Simulation summary

Crystal	System	Functional	Remark	Thermochemical threshold energy at 0 K [eV]
the gas-phase ion-pair formation e⁻ + AlCl2(NiPr2) → AlCl(NiPr2)⁺ + Cl⁻ + e⁻	-	r2SCAN-D4//ωB97X-D3(BJ)	not checked against measurements	7.68
gas-phase dissociative electron attachment e⁻ + Mo(iPr)Cl5 → Mo(iPr)Cl4⁻ + Cl	-	r2SCAN-D4//ωB97X-D3(BJ)	not checked against measurements	-1.61
the gas-phase ion-pair formation e⁻ + GeCl3(NMe2) → GeCl3⁻ + NMe2⁺ + e⁻	-	r2SCAN-D4//ωB97X-D3(BJ)	not checked against measurements; a ground state's spin is unsure; the ion is taken intact, though it has a lower isomer	7.65
the gas-phase dissociative electron attachment e⁻ + nBuNH2 → nBu + NH2⁻	parent molecule: butylamine	B2GP-PLYP-D3(BJ)//ωB97X-D3(BJ)	not checked against measurements	2.86
reaction SI2(g) + e⁻ → SI⁺(g) + I(g) + 2e⁻	-	ωB97M-V//ωB97X-D3(BJ)	not checked against measurements	10.58
gas-phase dissociative ionization e⁻ + C6H5Br → Ph⁺ + Br + 2 e⁻	parent molecule: bromobenzene	CCSD(T)//ωB97X-D3(BJ)	-	11.71
the gas-phase dissociative ionization e⁻ + AlMe2(CH2SiMe3) → AlMe(CH2SiMe3) + CH3⁺ + 2 e⁻	-	B2GP-PLYP-D3(BJ)//ωB97X-D3(BJ)	not checked against measurements	13.23
the gas-phase dissociative electron attachment e⁻ + RuMe → Ru + CH3⁻	-	r2SCAN-D4//ωB97X-D3(BJ)	not checked against measurements; an atom's spin-orbit lowering may be too small	2.36
gas-phase reaction e + Ru(C2H4) → C2H4⁺ + Ru + 2e	-	B2GP-PLYP-D3(BJ)//ωB97X-D3(BJ)	not checked against measurements; an atom's spin-orbit lowering may be too small	11.83
the gas-phase dissociative ionization e⁻ + LaCl3(NH3) → LaCl3 + NH3⁺ + 2 e⁻	-	PBE0-D3(BJ)//ωB97X-D3(BJ)	not checked against measurements	11.24
the gas-phase dissociative electron attachment e⁻ + BH2(NH2) → BH2⁻ + NH2	-	B2GP-PLYP-D3(BJ)//ωB97X-D3(BJ)	not checked against measurements; a ground state's spin is unsure	5.82
the gas-phase ion-pair formation e⁻ + MoEt → Mo⁺ + C2H5⁻ + e⁻	-	ωB97M-V//ωB97X-D3(BJ)	not checked against measurements	8.98
the gas-phase dissociative electron attachment e⁻ + CFCl2I → CCl2I + F⁻	-	r2SCAN-D4//ωB97X-D3(BJ)	not checked against measurements	0.99
gas-phase dissociative ionization e⁻ + SH(OEt) → SH + OEt⁺ (rearranged) + 2 e⁻	-	PBE0-D3(BJ)//ωB97X-D3(BJ)	not checked against measurements	8.80
gas-phase dissociative electron attachment e⁻ + Zr(allyl)Cl3 → Zr(allyl)Cl2 + Cl⁻	-	PBE0-D3(BJ)//ωB97X-D3(BJ)	not checked against measurements	0.84
reaction TaF3Cl2(g) + e⁻ → TaF2Cl2⁺(g) + F(g) + 2e⁻	-	PBE0-D3(BJ)//ωB97X-D3(BJ)	not checked against measurements	12.95
gas-phase dissociative electron attachment e⁻ + Te(NMe2)(OH) → Te(NMe2)⁻ + OH	-	PBE0-D3(BJ)//ωB97X-D3(BJ)	not checked against measurements	1.08
gas-phase dissociative ionization e⁻ + BMe(PH3) → BMe + PH3⁺ + 2 e⁻	-	ωB97M-V//ωB97X-D3(BJ)	not checked against measurements; a ground state's spin is unsure	9.84
gas-phase dissociative electron attachment e⁻ + InMe2(OSiH3) → InMe(OSiH3)⁻ + CH3	-	PBE0-D3(BJ)//ωB97X-D3(BJ)	not checked against measurements	0.60
the gas-phase dissociative ionization e⁻ + GeEtCl → GeCl + C2H5⁺ + 2 e⁻	-	PBE0-D3(BJ)//ωB97X-D3(BJ)	not checked against measurements	10.63
reaction HfOI(g) + e⁻ → HfO⁺(g) + I(g) + 2e⁻	-	ωB97M-V//ωB97X-D3(BJ)	not checked against measurements	10.59
the gas-phase ion-pair formation e⁻ + In(allyl)Me → InMe⁺ + allyl⁻ + e⁻	-	B2GP-PLYP-D3(BJ)//ωB97X-D3(BJ)	not checked against measurements	7.37
reaction ZnCl(O2CH)(g) + e⁻ → Zn(O2CH)⁺(g) + Cl(g) + 2e⁻	-	ωB97M-V//ωB97X-D3(BJ)	not checked against measurements	12.66
gas-phase dissociative ionization e⁻ + Mo(iPrCp)2H → Mo(iPrCp)2⁺ + H + 2 e⁻	-	PBE0-D3(BJ)//ωB97X-D3(BJ)	not checked against measurements	8.12